Computed values

PBE0 gives the La–Mg complex (La_Zr–Mg_Zr) in monoclinic zirconia (space group P2_1/c) a binding energy (positive if they attract) (La_Zr(-1) + Mg_Zr(-2) → La_Zr–Mg_Zr(-3)) of -0.11 eV.
HSE06 gives the S–W complex (S_O–W_Hf) in m-hafnium oxide (remark: some electrons of S_O–W_Hf(-3) may be the host's own; some electrons of W_Hf(-3) may be the host's own; a level of S_O–W_Hf may be missing) a binding energy (positive if they attract) (S_O(0) + W_Hf(-3) → S_O–W_Hf(-3)) of 1.42 eV.
HSE06 gives the Sc–Sc complex (Sc_Hf–Sc_Hf) in HZO (HfZrO4) (space group Pc) (an ordered alloy) (remark: the host may rearrange around Sc_Hf–Sc_Hf(+1); the host may rearrange around Sc_Hf(+1)) a binding energy (positive if they attract) (Fermi level at the host's own trapped hole's level) of 0.96 eV.
HSE06 gives the La–Mg complex (La_Al–Mg_Al) in corundum (alumina) a binding energy (positive if they attract) (La_Al(+2) + Mg_Al(0) → La_Al–Mg_Al(+2)) of 0.63 eV, a binding energy (positive if they attract) (La_Al(+1) + Mg_Al(-1) → La_Al–Mg_Al(0)) of 0.78 eV and a binding energy (positive if they attract) (La_Al(0) + Mg_Al(-1) → La_Al–Mg_Al(-1)) of 0.07 eV.
PBE0 gives the Ga–H complex (Ga_Si–H_i) in quartz (silica) (space group P3_221) a binding energy (positive if they attract) (Ga_Si(0) + H_i(+1) → Ga_Si–H_i(+1)) of 0.72 eV, a binding energy (positive if they attract) (Ga_Si(-1) + H_i(+1) → Ga_Si–H_i(0)) of 1.89 eV and a binding energy (positive if they attract) (Ga_Si(-1) + H_i(-1) → Ga_Si–H_i(-2)) of -0.94 eV.
HSE06 gives the Sn–vacancy complex (Sn_Ga–v_Ga) in IGZO (InGaZnO4) (space group P2/m) (an ordered alloy) (remark: the host may rearrange around Sn_Ga–v_Ga(+1); the host may rearrange around v_Ga(0); v_Ga can rearrange into a lower defect) a binding energy (positive if they attract) (Sn_Ga(+1) + v_Ga(0) → Sn_Ga–v_Ga(+1)) of 0.38 eV.
HSE06 predicts that the Hf–N complex (Hf_Ge–N_O) in α-quartz germanium dioxide (remark: the host may rearrange around Hf_Ge–N_O(+2); the host may rearrange around N_O(+2)) has a binding energy (positive if they attract) (Hf_Ge(0) + N_O(+2) → Hf_Ge–N_O(+2)) of 0.76 eV.
r2SCAN gives Al on Si's site next to N on O's site in ZrSiO4 (space group I41/amd) (remark: the host may rearrange around N_O(+4)) a binding energy (positive if they attract) (Al_Si(-1) + N_O(+4) → Al_Si–N_O(+3)) of 3.97 eV.
HSE06 gives the S–S complex (S_As–S_As) in zinc-blende gallium arsenide (space group F-43m) (remark: the host may rearrange around S_As–S_As(0)) a binding energy (positive if they attract) (S_As(+1) + S_As(+1) + 2 e⁻ → S_As–S_As(0)) of 0.12 eV.
HSE06 gives the B–Mg complex (B_C–Mg_Si) in 4H-silicon carbide (space group P6_3mc) (remark: B_C–Mg_Si can rearrange into a lower defect) a binding energy (positive if they attract) (B_C(-1) + Mg_Si(0) → B_C–Mg_Si(-1)) of 1.32 eV, a binding energy (positive if they attract) (B_C(-1) + Mg_Si(-1) → B_C–Mg_Si(-2)) of 0.14 eV and a binding energy (positive if they attract) (B_C(-1) + Mg_Si(-2) → B_C–Mg_Si(-3)) of -1.76 eV.
PBE0 predicts that the Al–N complex (Al_Ga–N_O) in beta-gallium oxide (remark: Al_Ga–N_O(+3) has rearranged away from the named sites) has a binding energy (positive if they attract) (Al_Ga(0) + N_O(+3) → Al_Ga–N_O(+3)) of -0.07 eV.